| Compound | Symmetry | Theory | O2 uptake by weight in the first reaction step [%] |
|---|---|---|---|
| RbInS2 | I4/mcm | r2SCAN+rVV10 | 8.1 |